First-principles data

La2Pd3Al9 (space group C2/c) by r²SCAN → plasma frequency 1.96 eV, rms Fermi velocity 2.50 ×10⁵ m/s, resistivity times mean free path 36.2 ×10⁻¹⁶ Ω m², lowest plasma frequency 1.69 eV, highest plasma frequency 2.23 eV, resistivity times mean free path along best axis 28.5 ×10⁻¹⁶ Ω m²